r2SCAN+rVV10 run on InGa3Se4 [P63mc] finished: density = 5.17 g/cm^3, ΔE vs. competing phases = 19 meV/atom, E_coh = 3.47 eV atom⁻¹
r2SCAN run on cubic HfSF [P213] (remark: the magnetic order is undecided) finished: largest site-resolved magnetic moment = 0.38 μB, μ_0M = 0.24 T, magnitude of the spin polarization at the Fermi level = 100 %, E(lowest non-FM order) − E(FM) = 5 meV per magnetic atom
r2SCAN run on rhombohedral LuFe3CoAs12 [R-3] finished: rigidity modulus = 98 GPa, Young's modulus of elasticity = 234 GPa
HSE06 run on tetragonal Ba5SrTe2O12 [I41/a] finished: calculated lowest direct bandgap = 5.22 eV
r2SCAN run on CaHgTi2O6 [P42/nmc] finished: atomic volume = 11.3 Å³/atom
Boltzmann equation in r2SCAN run on rhombohedral Ag6Cd3As4Se9S3 [R3], temperature: 300 finished: average phonon broadening relative to mode frequency at 300 K from the BTE with the r2SCAN functional = 9.38 %
PBEsol run on hexagonal Sc3P2S [P63/mmc] finished: line resistivity at 8 nm linewidth and 300 K (square cross-section) = 25.3 μΩ cm
Meep, on r2SCAN with the gap of HSE06 run on rhombohedral Pb2HfTiO6 [R3] finished: flat-lens zone efficiency η under 532 nm illumination = 59 %